LDA gives Cl at the Se position (ClSe) in BaAg$_{2}$SiSe$_{2}$Te$_{2}$ (space group #42) (1 out of 8) (remark: doubtful: it includes the strain energy of another functional's geometry) a ΔE$_{sub}$ of -0.3 eV.
r²SCAN+SOC gives a B substitutional on C in C2InSiTi4 (space group P-6m2) (sublattice concentration 1/8) (remark: doubtful: it includes the strain energy of another functional's geometry) a ΔE$_{sub}$ of 1.3 eV.
MS-PBEl predicts that Sc at the Zn position (ScZn) in ilmenite-type zinc metagermanate (1 out of 8) (remark: doubtful: it includes the strain energy of another functional's geometry) has a ΔE$_{sub}$ of -3.6 eV.
HSE06 predicts that Sr at the Ca position (SrCa) in CaRuPd$_{2}$Ga$_{4}$ (space group #166) (1 out of 4) has a ΔE$_{sub}$ of 0.0 eV.
TM gives Ti at the In position (TiIn) in chalcopyrite silver indium selenide (space group #122) (1 out of 8) (remark: doubtful: it includes the strain energy of another functional's geometry) a ΔE$_{sub}$ of -0.6 eV.
PBEsol predicts that S at the Te position (STe) (8-fold site) in Y$_{7}$Co$_{2}$Te$_{2}$ (space group #44) (1 out of 6) has a ΔE$_{sub}$ of -0.7 eV.
r2SCAN gives As substituting for Nb in LaNbO4 (space group I41/a) (1 in 10) a ΔE$_{sub}$ of 5.0 eV.
PBEsol predicts that Nb substituting for W (site 1 of 3) in W3Rh5 (space group Amm2) (1 in 12) has a ΔE$_{sub}$ of -0.7 eV.
optPBE-vdW gives Pt substituting for Pd (site 1 of 2) in Pd2In (space group Pnma) (1 in 16) (remark: doubtful: it includes the strain energy of another functional's geometry) a ΔE$_{sub}$ of 0.1 eV.
r²SCAN+rVV10 gives Ba at the La position (BaLa) in a sheet of LaFI$_{2}$ (1 out of 9) a ΔE$_{sub}$ of 2.3 eV.
r2SCAN gives Pb at the Al position (PbAl) in Ir$_{3}$RhAl$_{4}$ (space group #139) (1 out of 16) a ΔE$_{sub}$ of 4.8 eV.
MS-PBEl predicts that Hf substituting for Ti in MgScTiS4 (space group Imma) (1 in 4) (remark: doubtful: it includes the strain energy of another functional's geometry) has a ΔE$_{sub}$ of -0.6 eV.
HSE06 gives F at the B position (FB) (site 2 of 6) in Na$_{3}$B$_{20}$ (space group #10) (1 out of 40) a ΔE$_{sub}$ of 0.8 eV.
r²SCAN+D4 gives the point defect Sr_Ba in double perovskite Ba2MgUO6 (sublattice concentration 1/8) a ΔE$_{sub}$ of 0.3 eV.
r²SCAN+D3(BJ) predicts that La at the Hf position (LaHf) in 1T-hafnium diselenide (space group #164) (1 out of 9) has a ΔE$_{sub}$ of 0.4 eV.
rVV10 gives Nb substituting for Ta (site 3 of 4) in Ta4MoSe10 (space group Cm) (1 in 12) a ΔE$_{sub}$ of -0.2 eV.
OFR2 gives As at the Se position (AsSe) in ZrPtS$_{2}$Se$_{2}$ (space group #164) (1 out of 8) (remark: doubtful: it includes the strain energy of another functional's geometry) a ΔE$_{sub}$ of 0.9 eV.
rVV10 predicts that Se substituting for P (3-fold site) in RhNiP (space group P31m) (1 in 9) (remark: doubtful: it includes the strain energy of another functional's geometry) has a ΔE$_{sub}$ of 1.4 eV.
HSE06 gives Ca substituting for Li in LiTiIrSi (space group F-43m) (1 in 16) (remark: doubtful: it includes the strain energy of another functional's geometry) a ΔE$_{sub}$ of 3.8 eV.
PBEsol gives B at the Si position (BSi) (site 6 of 11) in SnSi$_{11}$ (space group #6) (1 out of 22) a ΔE$_{sub}$ of 0.8 eV.
LDA gives La at the Ba position (LaBa) (18-fold site) in Ba$_{3}$Ga$_{5}$ (space group #194) (1 out of 12) (remark: doubtful: it includes the strain energy of another functional's geometry) a ΔE$_{sub}$ of 0.7 eV.
rVV10 predicts that Br at the Te position (BrTe) (site 3 of 4) in GeBi$_{4}$Te$_{7}$ (space group #164) (1 out of 21) has a ΔE$_{sub}$ of -0.4 eV.
BEEF-vdW predicts that As at the Ge position (AsGe) in Ti$_{2}$PtNiGe$_{2}$ (space group #115) (1 out of 8) (remark: doubtful: it includes the strain energy of another functional's geometry) has a ΔE$_{sub}$ of 0.2 eV.
MACE-MPA-0+D3(BJ) (machine-learned potential) gives I substituting for Se (next to 1 Cd and 3 Zn) in Cd3Zn2S2Se3 (space group Cm) (1 in 9) a ΔE$_{sub}$ of 0.4 eV.